DFT results

Q: What does r²SCAN give for a neutral Ba vacancy in Ba2Pt3PdGe4 (space group P-4m2) (periodic cell with 30 atoms)?
A: The density of states within about 0.4 eV of the Fermi level is 0.507 states/eV per atom.

Q: What does GGA-PBEsol give for a neutral Ir-on-Sc antisite in C15 ScIr2 (space group Fd-3m) (24-atom cell)?
A: The density of states within about 0.4 eV of the Fermi level is 0.902 states/eV per atom.

Q: What does HSEsol give for Si replacing Ge (site 2 of 7) in Sn5Ge7 (space group Cm) (x_Si = 14.3%)?
A: The density of states within about 0.4 eV of the Fermi level is 0.033 states/eV per atom.

Q: What does rMS-RPBEl give for ordered ScSi0.75Ge0.25 (space group Cm)?
A: The density of states within about 0.4 eV of the Fermi level is 0.497 states/eV per atom.

Q: What does r²SCAN give for Zn replacing Ag in Ba5Ag2Sn (space group Fmmm) (1 out of 8)?
A: The density of states within about 0.4 eV of the Fermi level is 0.911 states/eV per atom.

Q: What does r²SCAN+D3(BJ)-ATM give for a neutral Cu vacancy (site 2 of 4) in Cu9Zn2Ge (space group P4/mmm) (periodic cell with 48 atoms)?
A: The density of states within about 0.4 eV of the Fermi level is 0.279 states/eV per atom.

Task: estimate the r²SCAN result for Ag replacing Mg in Mg2Rh (space group I4/mcm) (1 out of 16).
Answer: density of states within about 0.4 eV of the Fermi level 0.417 states/eV per atom

Q: What does GAM give for ZrNiGe (space group Pnma)?
A: The density of states within about 0.4 eV of the Fermi level is 0.518 states/eV per atom.

Q: What does r²SCAN+rVV10 give for Zr6PtIn (space group Pm-3)?
A: The density of states within about 0.4 eV of the Fermi level is 0.962 states/eV per atom.

Task: estimate the r²SCAN+D3(BJ) result for a neutral La vacancy in LaRuRhAs2 (space group I-4m2) (periodic cell with 25 atoms).
Answer: density of states within about 0.4 eV of the Fermi level 0.478 states/eV per atom

Task: estimate the HSE06 result for a neutral La vacancy in CaLaPt4Sn2 (space group P-6m2) (periodic cell with 32 atoms).
Answer: density of states within about 0.4 eV of the Fermi level 0.374 states/eV per atom

Q: What does LDA give for 1T-vanadium disulfide?
A: The density of states within about 0.4 eV of the Fermi level is 0.696 states/eV per atom, the spin polarisation near the Fermi level is 1.60 % and the largest spin moment on one atom is 0.155 μB.

Q: What does r²SCAN+D3(BJ) give for a neutral Zr-on-Hf antisite in Hf2ZrSn2Se10 (space group P-1) (30-atom cell)?
A: The density of states within about 0.4 eV of the Fermi level is 0.197 states/eV per atom.

Task: estimate the r²SCAN+D3(BJ) result for Au substituting for Cd in Mg2Ag3Cd3 (space group P-6m2) (1 in 9) (remark: doubtful).
Answer: density of states within about 0.4 eV of the Fermi level 0.268 states/eV per atom

Q: What does HSE12s give for Ge substituting for Si in TaCoSi (space group Pnma) (1 in 8)?
A: The density of states within about 0.4 eV of the Fermi level is 0.208 states/eV per atom.

Q: What does HSE06 give for LaVOSe2 (space group C2/m)?
A: The density of states within about 0.4 eV of the Fermi level is 0.025 states/eV per atom, the spin polarisation near the Fermi level is 89.66 % and the largest spin moment on one atom is 1.935 μB.

Q: What does r²SCAN give for a neutral Ga antisite on the Mn site in MnRh4CuGa2 (space group P4/mmm) (periodic cell with 32 atoms) (remark: not the ground state)?
A: The density of states within about 0.4 eV of the Fermi level is 0.628 states/eV per atom, the spin polarisation near the Fermi level is 12.18 %, the net spin moment of the cell is 13.73 μB and the largest spin moment on one atom is 3.954 μB.

Task: estimate the N12 result for C replacing N in RuN2 (ruthenium dinitride) (space group Pnnm) (x_C = 25%).
Answer: density of states within about 0.4 eV of the Fermi level 0.423 states/eV per atom

Task: estimate the r²SCAN result for Mg2Ir5CoB2 (space group P4/mbm).
Answer: density of states within about 0.4 eV of the Fermi level 0.404 states/eV per atom, spin polarisation near the Fermi level -27.16 % and largest spin moment on one atom 2.258 μB

Task: estimate the r²SCAN result for Co replacing Sn in cubic niobium-tin (1 out of 8).
Answer: density of states within about 0.4 eV of the Fermi level 1.073 states/eV per atom

Q: What does HSE06 give for Sc4Ge3 (space group I-43d)?
A: The density of states within about 0.4 eV of the Fermi level is 0.402 states/eV per atom, the shear modulus (Hill average) is 57.25 GPa, the Young's modulus (Hill average) is 141.2 GPa, the elastic constant C11 is 187.2 GPa, the elastic constant C12 is 38.77 GPa and the elastic constant C44 is 48.08 GPa.

Task: estimate the GGA-PBEsol result for a neutral Mo vacancy in HfTa2MoC4 (space group I-4m2) (periodic cell with 32 atoms).
Answer: density of states within about 0.4 eV of the Fermi level 0.314 states/eV per atom

Task: estimate the r²SCAN result for Ir2CoNiRh2Al8 (space group Imm2).
Answer: density of states within about 0.4 eV of the Fermi level 0.383 states/eV per atom and energy of mixing from IrCoRhAl4 and IrNiRhAl4 in the Amm2 structure 0.457 meV/atom

Task: estimate the HSEsol result for TaMo2 (space group P-3m1).
Answer: density of states within about 0.4 eV of the Fermi level 0.440 states/eV per atom